Crystal & System & Theory & Ba–Br Wiberg BO & Wiberg bond order between Ba and coordinated water \\
\hline
aqueous [BaBr(H2O)7]⁺ & distorted dodecahedral, singlet & ωB97M-V/SMD//B3LYP-D4 with no outer waters & 0.07 & 0.04 \\